Calculated properties

PET-MAD-S 1.6+D3(BJ) (machine-learned potential) gives a two-dimensional structure of SSb4Sc4Se8Te3 (remark: doubtful: the cell and its end members may not have kept one structure) an energy of mixing from ScSbSe2Te and ScSbSe2S as such sheets of -4.122 meV/atom.